Calculated properties

ZrNb5C4 in C2/m, monoclinic, temperature: 1600; PET-MAD; spread in axial thermal expansivity (largest minus smallest) from 300 to 1600 K, by molecular dynamics with a foundation-model potential 5.0 ppm/°C
HfZr5C6 in C2/m, monoclinic, temperature: 1600; PET-MAD; spread in axial thermal expansivity (largest minus smallest) from 300 to 1600 K, by molecular dynamics with a foundation-model potential 0.1 ppm/°C
Sc4C3 in I-43d, cubic, temperature: 1600; PET-MAD; spread in axial thermal expansivity (largest minus smallest) from 300 to 1600 K, by molecular dynamics with a foundation-model potential 0.0 ppm/°C